Calculated properties

[r2SCAN] ZrIrBi (space group F-43m), (110) surface: surface energy per unit area = 1.50 J/m²
[r2SCAN+U] LiV4OF11 (space group P1): bulk modulus K = 49 GPa
[phonons at Γ and the response to a field (r2SCAN)] ternary skutterudite Rh2Ge3S3 (space group R-3): static dielectric constant εs (AMSET input) = 19.1, effective polar-optical-phonon (POP) energy = 30 meV
[r2SCAN] USn3 (space group Pm-3m), (111) facet: surface energy per unit area = 0.60 J/m²